{"formula": "corundum (alumina)", "case": "Y on the Al site (Y_Al), in its lowest form at each charge", "xc": "DD-r2SCAN", "remark": "the supercell may bias an open shell's anisotropy; not checked against measurements", "slope of the formation energy with tensile biaxial strain in the (001) plane (charge +1, Fermi level at the valence band top) [meV/%]": -383, "slope of the formation energy with tensile strain under uniaxial stress along [100] (charge +1, Fermi level at the valence band top, minimum over orientations) [meV/%]": -156, "slope of the formation energy with tensile strain under uniaxial stress along [100] (charge +1, Fermi level at the valence band top, maximum over orientations) [meV/%]": -108}
{"formula": "anatase TiO2 with 1 Si for Ti in 8 formula units", "case": "(001) film at -2% biaxial strain, space group P-42m", "xc": "GGA-PBEsol", "remark": "not checked against measurements", "calculated band gap [eV]": 2.0}
{"formula": "gaseous MoOClI", "case": "name: chloroiodooxomolybdenum", "xc": "ωB97M-V without VV10//ωB97X-D3(BJ)", "remark": "not checked against measurements", "mean static electronic polarizability [Å³]": 13.6}
{"formula": "the gas-phase dissociative electron attachment e⁻ + SiH2ClI → SiHClI⁻ + H", "xc": "r2SCAN-D4//ωB97X-D3(BJ)", "remark": "not checked against measurements", "thermochemical threshold energy at 0 K [eV]": 1.18}
{"formula": "H interstitial at the coincidence-site-lattice interface between tetragonal MoSi2(110) and N-terminated TiN(111)", "case": "one solute atom per 0.71 nm², matched at 4:9 surface cells, rotated by 0.1°, TiN strained by 0.9% and 0.6%", "xc": "GGA-PBEsol", "remark": "not checked against measurements; an idealized interface, with no sites tried inside the TiN", "segregation energy from an interstitial site in bulk MoSi2 (negative if bound) (most stable site) [eV]": -1.37}
{"formula": "amorphous InGaZnO_x (In/Ga/Zn molar ratio 1/1/4)", "case": "O atom (bonded to 1 Ga and 3 Zn; 3.92 Å from the defect) at interstitial H (charge -1; as a hydroxyl; nearest metals Zn at 2.3 Å, In at 2.6 Å, Ga at 2.7 Å, In at 2.8 Å and Ga at 2.8 Å)", "xc": "r²SCAN", "remark": "not checked against measurements; a learned potential made the glass; it may ionize in a larger cell; metals trap two of the electrons, and in HSE06 such forms are almost never as stable as charge +1; without the cell's charged background, about 0.2 eV higher per unit of positive charge; with the core hole its sign may differ", "initial-state O 1s binding-energy shift (relative to its element's mean in the defect-free film) [eV]": -0.43, "initial-state O 1s binding-energy shift (relative to the same atom without the defect) [eV]": 0.26}
{"formula": "one Ti atom on free-standing graphene with a 21.8° tilt boundary of pentagons and heptagons", "xc": "HSE06+rVV10 on r2SCAN+rVV10 geometries", "remark": "not checked against measurements; assumes that the spin changes freely", "barrier to pass through the sheet from where it lands [eV]": 5.10}
{"formula": "the reaction HCl* → Cl* + H* on Co/Si-terminated CoSi2(110)", "xc": "r2SCAN+rVV10//rev-vdW-DF2", "remark": "not checked against measurements", "reaction energy (each species adsorbed separately) [eV]": -1.31}
{"formula": "O⁺ elimination from SnOF⁺ in vacuum to yield SnF", "xc": "ωB97M-V//ωB97X-D3(BJ)", "remark": "not checked against measurements; a ground state's spin is unsure", "dissociation energy at 0 K [eV]": 6.99}
{"formula": "polar orthorhombic (Pca21) Hf0.75Zr0.25O2 with Ba on 3.12% of the cation sites and compensating vacancies on 1.56% of the O sites", "case": "stress-free, one quasi-random Hf23Zr8BaO63 cell", "xc": "r²SCAN", "remark": "not checked against measurements", "lattice constant a [Å]": 5.279, "lattice constant b [Å]": 5.043, "lattice constant c [Å]": 5.097}
{"formula": "InGaZnO4 (amorphous)", "case": "Ga atom (neighbours O at 1.89, 1.94, 1.97 and 1.97 Å; H at 1.69 Å; nearest metal In at 3.00 Å; 1.69 Å from the defect) at an O vacancy holding one H (charge +1; as H on metal; the missing O was bonded to 2 In, 1 Ga and 1 Zn; nearest metals Ga at 2.0 Å, In at 2.3 Å, Zn at 2.3 Å, In at 2.4 Å and Zn at 3.3 Å)", "xc": "HSE06 on r2SCAN geometries", "remark": "such values missed their lab check; a learned potential made the glass", "quadrupole coupling C_Q of ⁷¹Ga [MHz]": -8.3, "field-gradient asymmetry η": 0.68}
{"formula": "gaseous MoO⁻", "case": "quartet, anion of: molybdenum monoxide", "xc": "ωB97X-D3(BJ)", "remark": "a ground state's spin is unsure", "Mo-O distance [Å]": 1.698}
{"formula": "bond scission of adsorbed Nb(CH3)2 that gives Nb(CH3)* and CH3* on the Si-terminated (10-12) surface of NbSi2", "xc": "r2SCAN+rVV10//rev-vdW-DF2", "remark": "the same calculation in rev-vdW-DF2 missed its lab check; a bond is so stretched that an adsorbate may be little more than its pieces", "activation barrier from the adsorbed reactant [eV]": 0.11}
{"formula": "C impurity at an interstitial site in the Σ75 asymmetric GB of fcc Ir, θ = 52.2°, (3 -4 0)/(2 -11 10)", "case": "site ranked 1 of 160 from the most stable by a learned potential, 0.9 solute atoms per nm²", "xc": "LAK + Landauer transport", "remark": "the same calculation in r2SCAN missed its lab check on pure metals' clean boundaries", "specific resistance added to the clean boundary's [fΩ m²]": 0.024, "specific resistance [fΩ m²]": 0.639, "mean electron reflection probability (incident from the (3 -4 0) grain) [%]": 56.4, "mean electron reflection probability (incident from the (2 -11 10) grain) [%]": 55.6, "Landauer conductance per area [×10¹⁵ S/m²]": 0.8756}
{"formula": "borophosphosilicate glass (BPSG) with 3 B and 2 P atoms per 14 Si atoms (Si28B6P4O75 cell)", "case": "reaction Si-O + NH3 → Si-NH2 + H-O of one molecule with one Si-O bond, at one 1.61 Å bond picked as typical, with the attacked Si bonded to 4 O, and the leaving O to 2 Si at an angle of 150° to the bond", "xc": "r2SCAN+rVV10", "remark": "barely checked against measurements; the glass is a bond-switching model; other bonds change too; probably about 0.2 eV too low, to judge by coupled cluster on molecules; includes the molecule's move from another atom, where it may react more easily", "activation barrier (from the molecule's lowest state beside the bond) [eV]": 2.22}
{"formula": "Si(100)-(2×1) with two H per dimer, one on each dimer atom", "case": "reaction MoCp2H2 → MoH(C5H5)2* + H* (opening one of the surface's Si-Si bonds; MoCp2H2 = bis(cyclopentadienyl)dihydridomolybdenum), 1.18 nm² cell", "xc": "rev-vdW-DF2//r2SCAN+rVV10", "remark": "not checked against measurements", "reaction energy (from the separated reactants to the adsorbed products) [eV]": -0.49}